DFT results

Calculations on pyrite-type MgO₂ (-1.5% biaxial strain in the (001) plane, other dimensions held) with r2SCAN meta-GGA yield an average nearest-neighbour interatomic distance of 1.671 Å, a minimum distance from Mg to its nearest neighbors of 2.049 Å and a longest Mg bond length in the first coordination shell of 2.070 Å.
Calculations on TiZnNi₆ [No. 65] (on the lattice of ZrTiNi6) with r2SCAN meta-GGA yield an average nearest-neighbour interatomic distance of 2.570 Å and a mean bond length between the Zn site and its 12 nearest neighbours of 2.581 Å.
With DFT (PBEsol), we obtain for Y₄Ti₄Ga₃Ge [No. 107] (on the lattice of Y4Ti4Si3Ge) an average nearest-neighbour interatomic distance of 2.783 Å and a mean bond length between the Ga site and its 9 nearest neighbours of 2.850 Å.
Calculations on HfW [No. 11] (on the lattice of TiW) with r2SCAN meta-GGA yield an average nearest-neighbour interatomic distance of 2.693 Å and a mean bond length between the Hf site and its 14 nearest neighbours of 2.944 Å.